Calculated properties

Within DFT (r2SCAN), orthorhombic CaZn4Se4Te (Imm2, No. 44) ([100]–[010] shear strain: +1.5%) is found to have a nearest-neighbor distance averaged over all atoms of 2.529 angstrom, a distance from calcium to the closest atom in its first coordination shell of 2.798 angstrom and a longest Ca bond length in the first coordination shell of 2.800 angstrom.
Within DFT (r2SCAN), trigonal ZrMo2AlN4 (P3m1, No. 156) (with the lattice vectors of WMo2AlN4) is found to have a nearest-neighbor distance averaged over all atoms of 1.910 angstrom and a ⟨d⟩ from the Zr site to its 4 NNs of 2.108 angstrom.
rhombohedral BaHfSe3 (R-3c, No. 167) (with the lattice vectors of BaHfS3) was studied in hybrid DFT (HSE06), where its nearest-neighbor distance averaged over all atoms equals 2.641 angstrom and its ⟨d⟩ from the Se site to its 2 NNs equals 2.532 angstrom.
hexagonal YRuGa (P-62m, No. 189) (with the lattice vectors of ScRuGa) was studied in DFT (r2SCAN), where its nearest-neighbor distance averaged over all atoms equals 2.613 angstrom and its ⟨d⟩ from the Y site to its 13 NNs equals 2.940 angstrom.
Within DFT (r2SCAN), tetragonal PbTiO3 (P4mm, No. 99) (+1.5% [110] uniaxial strain, lateral dimensions fixed) is found to have a nearest-neighbor distance averaged over all atoms of 1.998 angstrom, a distance from lead to the closest atom in its first coordination shell of 2.498 angstrom and a longest Pb bond length in the first coordination shell of 2.847 angstrom.
cubic Dy2CuAu (Fm-3m, No. 225) ([110]–[001] shear strain: +1.5%) was studied in DFT (PBEsol), where its nearest-neighbor distance averaged over all atoms equals 3.005 angstrom, its distance from gold to the closest atom in its first coordination shell equals 3.009 angstrom and its longest Au bond length in the first coordination shell equals 3.047 angstrom.
Within HSE06+D3, rhombohedral Y2CBr2 (R-3m, No. 166) ([11-20]–[0001] shear strain: +2.4%) is found to have a nearest-neighbor distance averaged over all atoms of 2.672 angstrom, a distance from bromine to the closest atom in its first coordination shell of 2.883 angstrom and a longest Br bond length in the first coordination shell of 2.887 angstrom.
GaAl2N3 (Imm2) (+2% biaxial strain in the (001) plane, other dimensions held) was studied in DFT (r2SCAN), where its nearest-neighbor distance averaged over all atoms equals 1.922 angstrom, its distance from nitrogen to the closest atom in its first coordination shell equals 1.909 angstrom and its longest N bond length in the first coordination shell equals 1.988 angstrom.
rhombohedral AuMnS2 (R-3m, No. 166) (with the lattice vectors of AuCoS2) was studied in DFT (PBEsol), where its nearest-neighbor distance averaged over all atoms equals 2.237 angstrom and its ⟨d⟩ from the Mn site to its 6 NNs equals 2.251 angstrom.
Within DFT (r2SCAN), HfPd6Cd (P4/mmm) (on the lattice of HfPd6In) is found to have a nearest-neighbor distance averaged over all atoms of 2.796 angstrom and a ⟨d⟩ from the Cd site to its 12 NNs of 2.846 angstrom.
Within hybrid DFT (HSE06), tetragonal LuScCu2O2Te2 (P4mm, No. 99) (with the lattice vectors of LuScCu2O2Se2) is found to have a nearest-neighbor distance averaged over all atoms of 2.337 angstrom and a ⟨d⟩ from the Te site to its 4 NNs of 2.568 angstrom.
TaHfInC (P-6m2) (on the lattice of TaNbInC) was studied in DFT (r2SCAN), where its nearest-neighbor distance averaged over all atoms equals 2.399 angstrom and its ⟨d⟩ from the Hf site to its 3 NNs equals 2.223 angstrom.
trigonal Pb3Mg3Se5Te (P3m1, No. 156) (with the lattice vectors of Cd3Mg3Se5Te) was studied in DFT (r2SCAN), where its nearest-neighbor distance averaged over all atoms equals 2.596 angstrom and its ⟨d⟩ from the Pb site to its 4 NNs equals 2.820 angstrom.
Within DFT (PBEsol), tetragonal MgAg2TiSe4 (I-4, No. 82) ([110]–[001] shear strain: +2.25%) is found to have a nearest-neighbor distance averaged over all atoms of 2.468 angstrom, a distance from titanium to the closest atom in its first coordination shell of 2.392 angstrom and a longest Ti bond length in the first coordination shell of 2.397 angstrom.
InGaZnO4 (R3m) (-4.5% uniaxial strain along [11-20], other dimensions held) was studied in DFT (r2SCAN), where its nearest-neighbor distance averaged over all atoms equals 1.951 angstrom, its distance from oxygen to the closest atom in its first coordination shell equals 1.866 angstrom and its longest O bond length in the first coordination shell equals 2.177 angstrom.
Within hybrid DFT (HSE06), P2OSeS (P1) (on the lattice of As2OSeS) is found to have a nearest-neighbor distance averaged over all atoms of 1.963 angstrom and an avg. 1NN shell distance (P site) of 1.996 angstrom.
Within DFT (r2SCAN), Mg2Cd3Te5 (I-4m2) (+2.4% uniaxial strain along [100], other dimensions held) is found to have a nearest-neighbor distance averaged over all atoms of 2.835 angstrom, a distance from cadmium to the closest atom in its first coordination shell of 2.853 angstrom and a longest Cd bond length in the first coordination shell of 2.870 angstrom.
Within r2SCAN+D3(BJ), SrThBr6 (C2/m) (on the lattice of CaThBr6) is found to have a nearest-neighbor distance averaged over all atoms of 2.833 angstrom and a ⟨d⟩ from the Sr site to its 6 NNs of 2.984 angstrom.
hexagonal Mn2Ge (P6_3/mmc, No. 194) ([0001]–[11-20] shear strain: +1.5%) was studied in DFT (r2SCAN), where its nearest-neighbor distance averaged over all atoms equals 2.515 angstrom, its distance from germanium to the closest atom in its first coordination shell equals 2.451 angstrom and its longest Ge bond length in the first coordination shell equals 2.800 angstrom.
tetragonal TiCu2Ir (P4mm, No. 99) (with the lattice vectors of TiCu2Al) was studied in DFT (r2SCAN), where its nearest-neighbor distance averaged over all atoms equals 2.512 angstrom and its ⟨d⟩ from the Ir site to its 13 NNs equals 2.750 angstrom.
Within DFT (r2SCAN), trigonal InGa5P3Sb3 (P3m1, No. 156) (-3% biaxial strain parallel to (11-20), zero out-of-plane strain) is found to have a nearest-neighbor distance averaged over all atoms of 2.435 angstrom, a distance from gallium to the closest atom in its first coordination shell of 2.319 angstrom and a longest Ga bond length in the first coordination shell of 2.595 angstrom.
Within DFT (r2SCAN), Sr3PBr3 (Pm-3m) (on the lattice of Ca3PBr3) is found to have a nearest-neighbor distance averaged over all atoms of 2.933 angstrom and a ⟨d⟩ from the Sr site to its 6 NNs of 2.933 angstrom.
SnB2TiO6 (R-3) (+1.6% biaxial strain in the (11-20) plane, other dimensions held) was studied in DFT (r2SCAN), where its nearest-neighbor distance averaged over all atoms equals 1.555 angstrom, its distance from boron to the closest atom in its first coordination shell equals 1.377 angstrom and its longest B bond length in the first coordination shell equals 1.380 angstrom.
Within DFT (r2SCAN), LaNi2As2 (I4/mmm) (+1.5% biaxial strain in the (001) plane, other dimensions held) is found to have a nearest-neighbor distance averaged over all atoms of 2.555 angstrom, a distance from nickel to the closest atom in its first coordination shell of 2.374 angstrom and a longest Ni bond length in the first coordination shell of 2.374 angstrom.
Within DFT (PBEsol), tetragonal NaInSi (P4/nmm, No. 129) (with the lattice vectors of NaAlSi) is found to have a nearest-neighbor distance averaged over all atoms of 2.764 angstrom and a ⟨d⟩ from the In site to its 4 NNs of 2.702 angstrom.
orthorhombic ScAl2B2N5 (Imm2, No. 44) (with the lattice vectors of GaAl2B2N5) was studied in hybrid DFT (HSE06), where its nearest-neighbor distance averaged over all atoms equals 1.681 angstrom and its ⟨d⟩ from the Sc site to its 4 NNs equals 2.015 angstrom.
monoclinic Ba2CdCaSe4 (P2/m, No. 10) (with the lattice vectors of Ba2SrCaSe4) was studied in DFT (r2SCAN), where its nearest-neighbor distance averaged over all atoms equals 3.119 angstrom and its ⟨d⟩ from the Cd site to its 6 NNs equals 3.048 angstrom.
tetragonal CaSc2Rh3 (P4/mmm, No. 123) (with the lattice vectors of CaSc2Pt3) was studied in DFT (r2SCAN), where its nearest-neighbor distance averaged over all atoms equals 2.833 angstrom and its avg. 1NN shell distance (Rh site) equals 3.051 angstrom.
rhombohedral Sr6Ca2N4Se (R3m, No. 160) (+1.6% biaxial strain parallel to (0001), zero out-of-plane strain) was studied in hybrid DFT (HSE06), where its nearest-neighbor distance averaged over all atoms equals 2.592 angstrom, its distance from calcium to the closest atom in its first coordination shell equals 2.496 angstrom and its longest Ca bond length in the first coordination shell equals 2.714 angstrom.
Within DFT (r2SCAN), half-Heusler TiPtGe (+3% biaxial strain parallel to (110), zero out-of-plane strain) is found to have a nearest-neighbor distance averaged over all atoms of 2.613 angstrom, a distance from germanium to the closest atom in its first coordination shell of 2.614 angstrom and a longest Ge bond length in the first coordination shell of 2.642 angstrom.
Within DFT (r2SCAN), rhombohedral MgCdSTe (R3m, No. 160) (+2% biaxial strain parallel to (0001), zero out-of-plane strain) is found to have a nearest-neighbor distance averaged over all atoms of 2.636 angstrom, a distance from sulfur to the closest atom in its first coordination shell of 2.573 angstrom and a longest S bond length in the first coordination shell of 2.607 angstrom.
Within DFT (r2SCAN), tetragonal ZrVGa (I4/mmm, No. 139) (with the lattice vectors of ZrVSn) is found to have a nearest-neighbor distance averaged over all atoms of 2.784 angstrom and a ⟨d⟩ from the Ga site to its 9 NNs of 2.834 angstrom.